DFT results

the reaction CHC* → C2* + H* on Ru(0001) precovered with 3.9 O per nm², 1.02 nm² cell / rev-vdW-DF2 (remark: this method missed its lab check on clean surfaces' barriers; the layer rearranges into a higher form than its reference, and a lower one may exist) / barrier height from the adsorbed reactant to the transition state: 1.43 eV / E_a of the reverse step, with the products adsorbed apart as the reference: 0.68 eV / change in transition-state energy from the clean surface, with both energies relative to the gas: 0.77 eV
the aqueous half-reaction [MoCl2(OH)3(H2O)]⁻ + H⁺ + e⁻ ⇌ [MoCl2(OH)2(H2O)2]⁻ / r2SCAN-D4/SMD//B3LYP-D4 with 12 explicit outer waters (remark: the method's mean absolute error on like measurements is 0.30 V) / standard electrode potential vs SHE: -0.28 V
SiCl2I2 adsorbed on Si-terminated TiSi(210) (axes b < c < a) / detailed balance with unit sticking on rev-vdW-DF2 (remark: this method missed its lab check on binding energies; an adsorbate has partly split; some starts fell apart, so it may be short-lived) / log10 k_des (s⁻¹) at 200 °C: -4.5 / log10 k_des (s⁻¹) at 300 °C: -0.9 / log10 k_des (s⁻¹) at 400 °C: 1.7
substitutional Ge at the Si site 2.6 Å below the Si-terminated (011) surface of MnP-type RhSi, shortest axis b, longest axis c / RPBE on rescaled rev-vdW-DF2 geometries (remark: the same calculation in rev-vdW-DF2 missed its lab check on pure metals) / substitution energy of Ge for Si relative to bulk Ge and bulk Si: 0.72 eV / E_segr from a like site at 4.2 Å depth to this site (negative if exothermic): 0.04 eV